Formula	Space group	Method	Remark	Net moment [μB/atom]
cubic Ho₂TcIn	Fm3̄m, No. 225	r²SCAN	4f moments left out	0.00
monoclinic InGa₂Se₃	Cm, No. 8	r2SCAN+rVV10	-	0.00
tetragonal NH₄In₂Br₃	P4̄2m, No. 111	r²SCAN	-	0.00
hexagonal ordered Cs₀.₅Na₀.₅Hg₂	P6/mmm, No. 191	r²SCAN	-	0.00
orthorhombic SrCaSi	Pnma, No. 62	r2SCAN+rVV10	-	0.00
MgTi3N4	Pm-3m	r²SCAN	-	0.00
orthorhombic WOsSi	Pnma, No. 62	r²SCAN	-	0.00
monoclinic PdSe₂	C2/c, No. 15	optB86b-vdW	-	0.00
rhombohedral ZnHfZrN₃	R3m, No. 160	r²SCAN	the magnetic order is undecided	0.14
tetragonal BaMgSnBi	I4/mmm, No. 139	r2SCAN+rVV10	-	0.00
trigonal HfH	P3̄m1, No. 164	PBEsol	-	0.00
cubic MgCuAl	F4̄3m, No. 216	PBEsol	-	0.00